NbS2ICl [P-1] / r2SCAN+rVV10 / mean width of the phonons, as a share of their frequency, in r2SCAN with dispersion forces at 300 K: 1.1 % / ratio of the lattice thermal conductivity in r2SCAN with dispersion forces at 300 K in the best direction to that in the worst: 7.6 / free path beyond which half of the heat is carried at 300 K by the Boltzmann equation in r2SCAN: 54.4 nm / mean lattice thermal conductivity with one isotope of each element at 300 K by the Boltzmann equation in r2SCAN: 4.65 W/(m K) / share of the heat-carrying phonons' scattering that is by four-phonon collisions at 300 K by the Boltzmann equation in r2SCAN: 6 % / lattice thermal conductivity in r2SCAN with dispersion forces at 300 K in the best direction: 7.6 W/(m K)
ZrSe3 [P21/m] / r2SCAN+rVV10 / mean width of the phonons, as a share of their frequency, in r2SCAN with dispersion forces at 300 K: 2.1 % / ratio of the lattice thermal conductivity in r2SCAN with dispersion forces at 300 K in the best direction to that in the worst: 8.5 / free path beyond which half of the heat is carried at 300 K by the Boltzmann equation in r2SCAN: 32.7 nm / mean lattice thermal conductivity with one isotope of each element at 300 K by the Boltzmann equation in r2SCAN: 4.52 W/(m K) / share of the heat-carrying phonons' scattering that is by four-phonon collisions at 300 K by the Boltzmann equation in r2SCAN: 13 % / lattice thermal conductivity in r2SCAN with dispersion forces at 300 K in the best direction: 7.9 W/(m K)
BaAgCuTe2 [P21/c], temperature: 300 / Boltzmann equation in r2SCAN+rVV10 / mean width of the phonons, as a share of their frequency, in r2SCAN with dispersion forces at 300 K: 9.4 %
BiAgSCl2 [Cmcm], temperature: 300 / Boltzmann equation in r2SCAN+rVV10 / mean width of the phonons, as a share of their frequency, in r2SCAN with dispersion forces at 300 K: 13.3 %